Calculated properties

Formula	Symmetry	experiment	Functional	Remark	Enthalpy of formation [eV/atom]
Hf₅ZrRh₄Cu₂	I4/mmm	-	LDA	doubtful: it includes the strain energy of another functional's geometry	-0.58
CaLaPd₆Au₄	Immm	-	r²SCAN	-	-0.58
SrAuZn₃	I4mm	-	r²SCAN	-	-0.41
BaSrAu2Si4P6	Pm	-	SevenNet-0 (machine-learned potential)	-	-0.50
MgZn₄Se₅	I4̄	-	LDA	doubtful: it includes the strain energy of another functional's geometry	-0.76
CdMg7O8	P3m1	-	MACE-MPA-0+D3(BJ) (machine-learned potential)	-	-2.62
Ti4PtS5Se5	P3m1	-	r2SCAN+rVV10	-	-1.25
Ta₅Pd₂	I4/mmm	-	MACE-MPA-0 (machine-learned potential)	-	-0.24
Au₄H₄Se₃S	Cm	-	rVV10	-	-0.03
CdHg₂MgTe₄	I4̄	-	SCAN	doubtful: it includes the strain energy of another functional's geometry	-0.44
Pb₃SnSeS₃	Cm	-	r2SCAN+rVV10	-	-0.65
Hg₄SSe₃	P3m1	-	r²SCAN	-	-0.24
IrRhZnSn	F-43m	-	PET-MAD-S 1.6 (machine-learned potential)	-	-0.37
TiW2TaSi4	Pmm2	-	r²SCAN	-	-0.19
In₄Al₃P₇	R3m	-	r²SCAN	-	-0.51
CaPdAuGa	R3m	-	PBEsol	-	-0.63
In₃PS₃	Cm	-	PBEsol	-	-0.44
BaRhSnGe₂	I4mm	-	MACE-MPA-0 (machine-learned potential)	-	-0.56
Ta₄W₄TiRu	P1̄	-	MS-PBEl	-	-0.13
Al5PAsSb3	R3m	-	r²SCAN	-	-0.37
Ti₂WGe₂Si₄	C222	-	HSE06	doubtful: it includes the strain energy of another functional's geometry	-0.42
K₂PtS₂	Immm	-	r2SCAN+SOC	-	-1.12
Li2MgGeTe4	I-4	-	PBEsol	-	-0.57
Pb4SnSe2Te3	R3m	-	r2SCAN+SOC	doubtful: it includes the strain energy of another functional's geometry	-0.44
AgCoP	P4/nmm	-	LDA	doubtful	-0.29
In₂PSb	R3m	-	PBEsol	-	-0.09
Bi₂OTe₂	C2/m	-	LDA	doubtful: it includes the strain energy of another functional's geometry	-0.55
HfSi (hafnium monosilicide)	F4̄3m	HfSi (Pnma): formation enthalpy = -34 kcal/mol (298 K, listed as formation energy)	r²SCAN	-	0.46
La₂Al₂TeSe₃	Pm	-	r2SCAN+SOC	-	-1.48
marcasite-type nickel diarsenide	-	-	SCAN	doubtful: it includes the strain energy of another functional's geometry	-0.31
Al₄P₂AsSb	R3m	-	r2SCAN+D4	-	-0.52
Cu₄SiGeS₄Te₂	Cm	-	PBEsol+D3(BJ)	doubtful: it includes the strain energy of another functional's geometry	-0.28